Formula	Space group	Case	Method	Result	lab value
copper aluminum diselenide (CuAlSe2)	#194	-	r²SCAN	lowest optical phonon at the zone centre (negative if imaginary) 12.66 cm⁻¹; mean electronic relative permittivity 6.871; long-wavelength refractive index (mean over directions) 2.621	CuAlSe2 (chalcopyrite, I-42d): electronic permittivity = 6.3 (from refractive index squared), refractive index = 2.6
BaCdOSe	P63mc	+1.5% biaxial strain in the (0001) plane, other dimensions held	DFT-LDA	static dielectric constant 12	-